Computed values

- GeSi3O8 [P312], P312-ordered, unlike-pair fraction 38%: GGA-PBE (remark: doubtful: it includes the strain energy of another functional's geometry) total-energy difference E − E(ordered P3) -0.986 meV atom⁻¹